At the r2SCAN+rVV10 level, monoclinic Sn<sub>2</sub>InGeTe<sub>4</sub> (space group P2/m) shows a mean Bader basin volume (In) of 22.8 Å³, a mean Bader basin volume (Sn) of 25.2 Å³, a mean Bader basin volume (Ge) of 21.2 Å³ and a mean Bader basin volume (Te) of 35.7 Å³. At the r2SCAN level, Ca2Ni3RhSi4 (space group P-4m2) shows an absorption of a small sphere in water (400 to 700 nm) of 24 μm²/μm³ and an absorption of a small sphere in water (700 to 1350 nm) of 5.3 μm²/μm³. At the r2SCAN level, Sc4Co3Rh (space group Pmmm) shows a net moment of 0.00 μB per atom. According to r2SCAN+rVV10, orthorhombic PbTl<sub>2</sub>S<sub>3</sub> (space group Immm) has a nearest neighbours (Pb–S) of 2.86 Å and a nearest neighbours (Tl–S) of 2.86 Å.